Crystal & Space group & Method & Density of states at the Fermi level [per eV per atom] \\
\hline
Hf5Zr5Sb6 & Amm2 & r²SCAN & 0.70 \\
La$_2$Fe$_5$C$_4$ & Fmmm & r²SCAN & 0.56 \\
Y$_4$CCl$_6$ & Pbam & r2SCAN+rVV10 & 0.31 \\
La2CuZn4Ge3 & P-4m2 & r²SCAN & 0.17 \\
TaFe$_2$Ru & P4mm & r²SCAN & 0.24 \\
Ca$_2$MgCu$_3$ & P6$_3$/mmc & r²SCAN & 0.61 \\
Mg$_2$IrZn$_6$ & P4$_2$/mnm & r²SCAN & 0.25 \\
Ag$_3$Zn$_2$ & Fdd2 & r²SCAN & 0.21 \\